DFT results

Within r²SCAN+rVV10, monoclinic C7H3AgN2O6 (001) (P21/c) (top layer O, then Ag) is found to have a tensile surface stress averaged over directions of -0.2 N/m.

orthorhombic La-Mg-Pt-Ag compound La2Mg4PtAg (100) (Amm2) (top layer half a layer of Mg, then LaAg) was studied in r2SCAN meta-GGA, where its work function equals 3.4 eV.

The (010) surface of wolframite-type NiMoO4 (P2/c) (ending in 2 O over Ni) was studied in r²SCAN+U, where its outer atoms move out from slab middle (O) equals 0.01 Å.

Cobalt replacing indium in tetragonal In2TeSe2 (I41md) (in the growth that favours it most) was studied in r²SCAN+rVV10 with HSE06 band edges, where its formation energy with Fermi level in mid gap equals 1.00 eV.

Within DD-RSH-CAM, an oxygen-on-phosphorus antisite defect in hexagonal Sr3(BO3)P (P63/mmc) is found to have a transition level above valence band (+1/0) of 2.06 eV, a transition level below conduction band (+1/0) of 1.50 eV, a transition level above valence band (0/-1) of 2.88 eV and a transition level below conduction band (0/-1) of 0.68 eV.

Within DD-RSH-CAM, Si on Mg's site in clinoenstatite (MgSiO3) (P21/c) (site 4e at 0.24 0.01 0.46) (remark: further charges may be stable) is found to have a zero phonon line (hole capture at charge +1) of 6.02 eV, a relaxation energy (hole capture at charge +1) of 2.59 eV, a mean phonon energy (hole capture at charge +1) of 70 meV, a lower bound on the Huang Rhys factor (hole capture at charge +1) of 36.8, a classical barrier to nonradiative capture (hole capture at charge +1) of 1.13 eV and an emission peak if radiative (hole capture at charge +1) of 3.43 eV.

Within r²SCAN with HSE06 band edges, Br on Se's site in LiTbSe2 (R-3m) (in the growth that favours it most) (remark: further charges may be stable) is found to have a formation energy with Fermi level at valence band top (charge +1) of -1.66 eV and a formation energy with Fermi level at valence band top (charge 0) of 0.63 eV.

Within r²SCAN+rVV10, CaAl2Si2-type BaCd2As2 (10-12) (top layer half a layer of Ba, then Cd, from the bulk band edges) is found to have an ionization potential of 3.4 eV.